When the reaction CH3* + H* → CH4(g) (recombinative desorption) at two neighbouring rebonded atoms at a step's foot (Ge-CH3 and Ge-H) on stepped Si(001)-(2×1) with rebonded SB steps, H-terminated except at the reaction site (4.73 nm² cell) is calculated with r2SCAN+rVV10 (remark: this method missed its lab check on barriers; a state with two lone dangling bonds may have a lower, spin-polarized form), the activation energy is 2.47 eV and the reverse activation barrier measured from the adsorbed final state is 1.28 eV. When the reaction Ru(EtCp)2 → Ru(EtCp)* + EtCp* (Ru(EtCp)2 = bis(ethylcyclopentadienyl)ruthenium) on a-InGaZnO4 with an OH site density of 6.9 sites/nm² (1.16 nm² cell) is calculated with rev-vdW-DF2//r2SCAN+rVV10 (remark: r2SCAN+rVV10 missed its lab check on barriers; crowded by its periodic images; one patch of a glass that a learned potential made; the saddle covers only part of the step; the slab has a lower form), the activation energy Ea referenced to the adsorbed state is 2.33 eV and the apparent barrier (transition state vs. separated reactants) is 1.25 eV. When the reaction In(CH3)3(g) → In(CH3)2* + CH3* (dissociative adsorption; In(CH3)2 goes to the N atom and CH3 to the Ga atom) at two bonded surface atoms (bare Ga and bare N) on clean GaN (11-20) facet (1.14 nm² cell) is calculated with r2SCAN+rVV10 (remark: this method missed its lab check on barriers; a lower path may exist), the Ea (relative to the adsorbed state) is 0.38 eV, the apparent activation energy (TS relative to the separated reactants) is -1.62 eV and the reverse barrier is 0.58 eV. We ran rev-vdW-DF2 on r2SCAN+rVV10 geometries on the reaction Y-O + H2O → Y-OH + H-O of one molecule with one Y-O bond in amorphous-phase Y2Si2O7 (at one 2.31 Å bond picked as typical, with the attacked Y bonded to 7 O, and the leaving O to 1 Si and 2 Y at angles of 87° and 127° to the bond) (remark: barely checked against measurements; a learned potential made the glass; other bonds change too; probably about 0.2 eV too low, to judge by coupled cluster on molecules; the search is unsure in glasses with a metal; the highest of 2 saddles; the H passes by way of another atom; includes the molecule's move from another atom, where it may react more easily; the attacked bond doesn't fully break) and found that its activation energy relative to the molecule's lowest-energy state next to the bond is 0.66 eV.